First-principles data

scalar-relativistic CCSD(T) predicts that the Li + Zn system (two neutral atoms in free space) (lowest potential curve found, separated-atom asymptote set to zero) (remark: not checked against measurements) has a pair potential V(r) at r = 0.3 Å of 749.5 eV, a pair potential V(r) at r = 0.35 Å of 512.3 eV, a pair potential V(r) at r = 0.4 Å of 366.3 eV, a pair potential V(r) at r = 0.45 Å of 271.2 eV, a pair potential V(r) at r = 0.5 Å of 205.4 eV and a pair potential V(r) at r = 0.6 Å of 121.1 eV.
HSE06 on r2SCAN geometries (VASP) predicts that Ge_P at the (111) CTB in indium monophosphide (space group F-43m) (polar rotation twin boundary, defect charge -1, with respect to the same defect in the bulk on the lower-energy side) (remark: not checked against measurements; uncertain by about 0.005 eV from the potential step across the fault) has an E_site at d = 1.3 Å from the fault center (cation-face side, hexagonal layer) of 0.020 eV and a site energy at 2.1 Å from the fault center toward the anion face (cubic stacking) of 0.007 eV.
a mean-field microkinetic model on r2SCAN+rVV10//rev-vdW-DF2 (worse than guessing on published processes) gives ruthenium thermal ALD on Ru(0001), metal precursor dicarbonyl(cyclopentadienyl)(ethyl)ruthenium(II), co-reactant N2O (doses: 10 Pa for 2 s then 100 Pa for 10 s, with 5 s purges) (remark: this model missed its lab check; the model has no sink for the precursor's carbon, so any that stays limits growth; no sign that the precursor is stable) an ALD process window, max. temperature (50–400 °C scanned) of 400 °C.
transition-state theory on optB88-vdW//r2SCAN+rVV10 predicts that the reaction O-H* + MoCl5 → O-MoCl4* + HCl at a full inhibitor layer of hexafluoroacetylacetone (enol) (bound by Hhfac + OH* → C5HO2F6* + H2O; 2.7 per nm²), less one molecule per cell, on OH-terminated amorphous Al2O3 (7.2 OH nm⁻²) (1.11 nm² slab cell, gas phase at 10 Pa) (remark: not checked against measurements; one patch of a glass that a learned potential made; the slab has a lower form; with estimated vibrations) has an Arrhenius Ea of the reaction from the adsorbed state at 400 °C of 0.65 eV, a log10 k_fwd (k_fwd in s⁻¹, adsorbed reactant) at 400 °C of 8.3 and a log10 of the reactive sticking coefficient at 400 °C of -3.9.
HSE06 ΔSCF on r2SCAN+rVV10 geometries gives an F atom (bonded to Al; accepting an H bond from O; one of 2 alike) of intact adsorbed AlF3 on hydroxylated α-cristobalite SiO2(101) (single silanols, 4.9 OH/nm²) (adsorbed at an areal density of 0.61/nm²) (remark: not checked against measurements) a F 1s core-level shift with respect to Al-bound F in gaseous AlF3 of -1.64 eV.
r2SCAN + T-matrix and Boltzmann transport predicts that an arsenic atom occupying a phosphorus lattice site (As_{P}) in 3C-gallium monophosphide (neutral charge state, defect density 1×10²⁰ cm⁻³) (remark: this method missed its lab check) has a mode-averaged phonon-defect scattering rate at ν = 0.5 THz of 0.0038 ns⁻¹, a mode-averaged phonon-defect scattering rate at ν = 1 THz of 0.072 ns⁻¹, a mode-averaged phonon-defect scattering rate at ν = 1.5 THz of 0.51 ns⁻¹, a mode-averaged phonon-defect scattering rate at ν = 2 THz of 3.3 ns⁻¹ and a mode-averaged phonon-defect scattering rate at ν = 3 THz of 28 ns⁻¹.
transition-state theory on HSE06-D3(BJ)//r2SCAN+rVV10 predicts that the reaction Hf(NMe2)4 → HfC8H24N4(H)* (in which the surface's O-H bond parts, with what it took from the surface in brackets; Hf(NMe2)4 = tetrakis(dimethylamido)hafnium) at a full inhibitor layer of chlorotrimethylsilane (bound by SiMe3Cl + H* → SiC3H9* + HCl; 2.5 per nm²) on amorphous HfO2 with 6.7 OH per nm² (1.19 nm² cell, gas at 10 Pa) (remark: not checked against measurements; one patch of a glass that a learned potential made; with estimated vibrations) has an Arrhenius Ea of the reaction from the adsorbed state at 250 °C of 0.47 eV, a log10 k_fwd (k_fwd in s⁻¹, adsorbed reactant) at 250 °C of 6.4 and a log10(r_fwd / s⁻¹) per site at 250 °C, reverse reaction neglected of -2.2.
r2SCAN with spin–orbit coupling predicts that alpha-NbPt3 (r²SCAN meta-GGA geometry, axes labelled b, c, a from longest to shortest) has a Sharvin conductance per unit area through the (001) plane of 0.282 ×10¹⁵ S/m², a Sharvin conductance per unit area through the (100) plane of 0.472 ×10¹⁵ S/m², a Sharvin conductance per unit area through the (010) plane of 0.516 ×10¹⁵ S/m², a Sharvin conductance per unit area through the (110) plane of 0.495 ×10¹⁵ S/m², a Sharvin conductance per unit area through the (101) plane of 0.421 ×10¹⁵ S/m² and a Sharvin conductance per unit area through the (011) plane of 0.416 ×10¹⁵ S/m².
rev-vdW-DF2 gives crystalline V(C5H5)2 (molecular solid crystallizing in P21/c, primitive cell containing 2 formula units) a V-C bond length (avg.) of 2.262 angstrom, a shortest intermolecular C···H distance of 2.73 angstrom, a shortest intermolecular C···C distance of 3.54 angstrom, a shortest intermolecular H···H distance of 2.44 angstrom and a shortest intermolecular V···C distance of 4.33 angstrom.
r²SCAN gives the Σ41 (338)[1-10] symmetric tilt grain boundary in bcc W (remark: not checked against measurements) a W_sep referenced to bulk-cut surfaces after relaxation of 5.41 J m-2 and a work of separation of the perfect crystal along the grain boundary planes of 7.89 J m-2.
GGA-PBEsol predicts that ZrO2 (Pca2₁) doped with Ce at 12.5% of the cation sublattice ((111) layer strained biaxially by 0%, random alloy modelled by a single Zr28Ce4O64 SQS, no domain walls, long axis as 1 and polarization direction as 3, fluorite taken as the nonpolar reference) (remark: not checked against measurements) has an effective piezoelectric coefficient d33,f of a clamped film along the film normal of -2.28 pm/V.
r²SCAN gives an O atom (bonded to 2 In and 1 Ga; to 3 In and 1 Ga without the defect; 3.41 Å from the defect) at interstitial H (charge -1; as a hydroxyl; nearest metals Zn at 2.4 Å, In at 2.6 Å, In at 2.6 Å, In at 3.0 Å and In at 3.0 Å) in amorphous oxide with a metal composition of In:Ga:Zn = 4:2:3 (remark: such values missed their lab check; a learned potential made the glass; it may ionize in a larger cell; metals trap two of the electrons, and in HSE06 such forms are almost never as stable as charge +1; includes a lasting rearrangement of the glass) a ¹⁷O QCC (C_Q) of 2.69 MHz and a η (EFG) of 0.74.
PBE0-D3(BJ)/SMD//B3LYP-D4 predicts that scission of the Si–N bond in a corner Si(NH2)-NH moiety of the Si4(NH)6 cage, a molecular model of silicon nitride with H substituents at the remaining corners, by H3PO4 in an aqueous medium (1 M etchant, 3 more waters treated explicitly, associative channel, distinct from the lowest-lying path found) (remark: this method missed its lab check; ωB97M-V's Si-N barriers are far below those from measured etch rates) has an activation free energy at 25 °C (largest rise from the reactants or any earlier minimum) of 26.5 kJ/mol.
r²SCAN predicts that interstitial He at the single Shockley stacking fault (4,2) on (0001) in SiC (space group P63mc) (6H polytype, Zhdanov numbers counted towards the Si face, charge 0) has a QTAIM charge q(He) on the minimum-energy site in or adjoining the fault of -0.10 e, a nearest-neighbor distance of He at the lowest-energy site in or adjacent to the fault of 2.011 angstrom, a net atomic charge of He from Bader analysis, far from the fault of -0.10 e, a He nearest-neighbour distance far from the fault plane of 2.011 angstrom and a relaxation volume at a bulk-like site far from the fault plane of 3.5 Å^3.
PBEsol on rescaled r2SCAN geometries gives an isolated 0.59 nm thick (101) slab of moly disilicide (space group I4/mmm) (6 atomic layers, Si termination top and bottom, bulk-truncated d12(Si–Mo) = 0.99 Å, ordered H adatoms (7.4 nm⁻²) on the top face only, 300 K, I ∥ [010]) (remark: not checked against measurements) a width-normalized ballistic conductance at ΔEF = -0.2 eV of 3.22 G₀/nm, a width-normalized ballistic conductance at ΔEF = -0.1 eV of 3.12 G₀/nm, a width-normalized ballistic conductance at ΔEF = +0.1 eV of 3.75 G₀/nm and a width-normalized ballistic conductance at ΔEF = +0.2 eV of 3.09 G₀/nm.
RPBE gives Fe on Au(100) in pseudomorphic registry (remark: the same calculation in r2SCAN+rVV10 missed its lab check on wetting) an incremental formation energy per atom of layer 1 vs. unstrained bulk metal (negative values indicate wetting) of 1.08 eV, a differential formation energy per atom of monolayer 2 (reference: unstrained bulk metal) of -0.12 eV, a differential formation energy per atom of monolayer 3 (reference: unstrained bulk metal) of 0.00 eV, a difference in surface energy between the 1 ML-covered and clean substrate, film atoms referenced to the bulk metal of 1.96 J m-2, a mean adatom binding energy in the first ML, gas-phase atom reference (positive = bound) of 3.19 eV and an energy per film atom to move the first monolayer from on top of the substrate to just below its top layer of -0.90 eV.
PBE0-D3(BJ)/SMD//B3LYP-D4 predicts that the Si–N bond-breaking reaction between H2PO4⁻ and a cluster mimicking silicon nitride (Si(OH)3-N(SiH3)2) under aqueous conditions (with 3 extra explicit water molecules and 1 M etchant, via an associative route) (remark: this method missed its lab check) has a ΔG(separated reactants → product complex) at 25 °C of -22.2 kJ/mol.
ωB97M-V//r2SCAN+rVV10 predicts that a neutral N atom on P's site in H-covered InP(001)-2×2 (one H on each dimer, 1.39 nm² cell) (remark: r2SCAN+rVV10 missed its lab check) has a segregation energy from the ninth atomic layer to the top atomic layer (a covered site) (negative if favourable) of -0.66 eV, a segregation energy from the ninth atomic layer to the top atomic layer (a threefold site next to one anion) (negative if favourable) of -0.26 eV, a segregation energy from the ninth atomic layer to the third atomic layer (negative if favourable) of -0.61 eV, a segregation energy from the ninth atomic layer to the fifth atomic layer (negative if favourable) of -0.03 eV and a segregation energy from the ninth atomic layer to the seventh atomic layer (negative if favourable) of -0.17 eV.
LAK on r2SCAN geometries predicts that the P6₃mc phase of GaN with 2.08% of its gallium atoms replaced by tin (9.2×10²⁰ cm⁻³) (periodically repeated neutral dopants, lattice constants fixed at the undoped r2SCAN values, no SOC) (remark: the same calculation in HSE06 missed its lab check) has a Fermi level position above the VBM of 3.664 eV, a doping-induced increase in optical bandgap of 1.120 eV, a m*e,opt of 0.442 mₑ and an unscreened plasma frequency of 1.69 eV.
PBE0-D3(BJ)/SMD//B3LYP-D4 with 12 explicit outer waters gives the loss of H⁺ and H2O from [Cu(H3SiO4)(H2O)5]⁺ to give [Cu(H3SiO4)(OH)(H2O)3] in water (ligand, in any protonation state: silicate) (remark: the same calculation in ωB97M-V/SMD missed its lab check; the method's mean absolute error on like measurements is 2.2 log units) a negative base-10 logarithm of the acid dissociation constant at 25 °C of 4.8.
DD-PBE0 on HSE06 geometries predicts that a carbon atom occupying an oxygen lattice site (C_{O}) in magnesium monoxide (space group Fm-3m) (charge +2, spin 1, about C2v symmetry, nucleus: Mg with 5 O at 2.01 to 2.14 Å and 1 C at 2.29 Å, 2.29 Å from the atom with the most spin, mean of 2 alike) (remark: this charge is never the stable one) has a ²⁵Mg quadrupolar coupling constant CQ of 1.20 MHz and an atomic spin population (Voronoi partitioning) of 0.052 electrons.
B2GP-PLYP-D3(BJ)//ωB97X-D3(BJ) gives gaseous LuF3 (name: lutetium trifluoride) (remark: not checked against measurements) a first vertical ionization energy of 13.67 eV, an adiabatic IE of 12.70 eV, an EA (vertical) of 0.95 eV, an adiabatic electron affinity (AEA) of 1.22 eV and a VDE (anion) of 1.41 eV.
r²SCAN predicts that cleavage fracture on (110) planes in gold dialuminide (space group Fm-3m) (CaF2 prototype, layer spacing at the cut 2.12 Å, each side ending in a mixed Au/Al plane) has an unrelaxed separation energy at an opening displacement of 0.15 Å of 0.074 J m-2, an unrelaxed separation energy at an opening displacement of 0.3 Å of 0.263 J m-2, an unrelaxed separation energy at an opening displacement of 0.45 Å of 0.515 J m-2, an unrelaxed separation energy at an opening displacement of 0.6 Å of 0.792 J m-2, an unrelaxed separation energy at an opening displacement of 0.8 Å of 1.163 J m-2 and an unrelaxed separation energy at an opening displacement of 1.05 Å of 1.589 J m-2.
LDA gives the α-PbO2 phase of TiO2 with 1 Sb substituting for Ti and 1 N for O per 8-formula-unit cell (most stable configuration found, fully relaxed cell) (remark: the same calculation in r2SCAN+rVV10 missed its lab check; these methods wrongly put other TiO2 phases below rutile; the α-PbO2-type cell's phonons weren't tested) a relative energy (rutile = 0) of -21.7 meV per formula unit.